First-principles data

Crystal & Symmetry & System & Theory & Remark & Surface energy [J/m2] \\
\hline
SrFeCoSi2 & I-4m2 & (1 0 0) surface, 7.9 Å thick film & HISS & doubtful: it includes the strain energy of another functional's geometry & 0.4 \\
YScIn2N4 & P21/m & (0 1 0) surface, 8.3 Å thick film & SevenNet-l3i5 (machine-learned potential) & - & 1.6 \\
In5Se & Cm & (0 1 0) surface, 3.8 Å thick film & LDA & doubtful: it includes the strain energy of another functional's geometry & 0.6 \\
Zr3Zn2O & P4132 & (001) surface, 7.2 Å film & HSE06 & doubtful: it includes the strain energy of another functional's geometry & 1.8 \\
Sc2TeSe & R-3m & (10-10) surface, 11.4 Å thick film & PET-OMAD-S (machine-learned potential) & - & 0.9 \\
Ti2PdSi2 & P4/mbm & (1 0 0) surface, 6.2 Å thick film & optB88-vdW & doubtful: it includes the strain energy of another functional's geometry & 2.1 \\
Mg3Sc4Ru & P4/mmm & (1 1 0) surface, 4.5 Å thick film & BEEF-vdW & doubtful: it includes the strain energy of another functional's geometry & 1.2 \\
Sr2Ti2Bi2OF2 & I4/mmm & (1 0 0) surface, 4.1 Å thick film & BEEF-vdW & doubtful: it includes the strain energy of another functional's geometry & 0.7 \\